When the reaction S-H* + Si2Cl6 → S-Si(SiCl3)Cl2* + HCl (first ligand exchange; SiCl3 = trichlorosilyl) on Ge(100)-(2×1) with one SH and one H per dimer, all SH on the same side of the dimer row (1.28 nm² cell) is calculated with HSE06-D3(BJ)//r2SCAN+rVV10 (remark: not checked against measurements), the adsorption energy before reaction (negative if bound) is -0.57 eV, the reaction energy (from the separated reactants to the separated products) is -0.02 eV, the reaction energy (from the separated reactants to the separated products, at the best site found) is -0.20 eV, the reaction energy (from the separated reactants to the adsorbed products, before desorption) is -0.08 eV and the desorption energy of the gaseous product is 0.06 eV. We ran HSE06-D3(BJ)//r2SCAN+rVV10 with a CCSD(T) cluster correction on the reaction O-SiI3* + NH3 → O-SiI2(NH2)* + HI (co-reactant's ligand exchange; following O-H* + SiI4 → O-SiI3* + HI; the grafted Si is bonded to one O of the surface) on α-cristobalite SiO2(101) with 4.9 single silanols per nm² (1.63 nm² cell) (remark: not checked against measurements) and found that its adsorption energy before reaction (negative if bound) is -0.65 eV, its reaction energy (from the separated reactants to the separated products) is -0.07 eV, its reaction energy (from the separated reactants to the adsorbed products, before desorption) is -0.48 eV and its desorption energy of the gaseous product is 0.41 eV. When the etch step (*N)2SiF2 + H(g) → (*N)SiF2• + *NH (H• breaking the Si-N back bond, from the N side; once the site has reacted with 1 HF; the site also has a dative bond to *NH2) on (0001) surface of β-Si₃N₄ with 6.0 NH₂ nm⁻² and 6.0 NH nm⁻² (1.50 nm² cell) is calculated with HSE06-D3(BJ)//r2SCAN+rVV10 (remark: not checked against measurements), the adsorption energy before reaction (negative if bound) is -0.01 eV. We ran RPBE//r2SCAN+rVV10 on the reaction Ge2H6(g) → GeH3* + GeH3* (dissociative adsorption) at two neighbouring atoms of a step's edge (bare Si and bare Si) on otherwise hydrogen-covered silicon (001)-(2×1) surface with SB steps in the nonrebonded configuration (4.73 nm² cell) (remark: not checked against measurements) and found that its adsorption energy before reaction (negative if bound) is 0.39 eV and its reaction energy (from the separated reactants to the product) is -1.45 eV.